Simulation summary

PET-OMAD-S (machine-learned potential) gives ordered Mg0.75Cd0.25As2 (C222, No. 21) an E_form of -0.24 eV atom⁻¹.
vdW-DF-cx gives Mg2LaPt2 (I4/mmm, No. 139) (remark: doubtful: it includes the strain energy of another functional's geometry) an E_form of -0.85 eV atom⁻¹.
WC predicts that CsRbNa2S2 (P4mm, No. 99) has an E_form of -1.25 eV atom⁻¹.
MS2 predicts that Ti3Ni3GeSi2 (P-62m, No. 189) (remark: doubtful: it includes the strain energy of another functional's geometry) has an E_form of -0.71 eV atom⁻¹.
PET-OMat-S (machine-learned potential) gives RuPt3 (Pm-3m, No. 221) an E_form of 0.07 eV atom⁻¹.
DFT-HSE06 gives ZrNb3Al2C2 (P3m1) (remark: doubtful: it includes the strain energy of another functional's geometry) an E_form of -0.70 eV atom⁻¹.
mBEEF predicts that IrPt4 (I4/m, No. 87) has an E_form of 0.05 eV atom⁻¹.
DFT-PBEsol gives Ti2TaSi2 (P4/mbm, No. 127) an E_form of -0.82 eV atom⁻¹.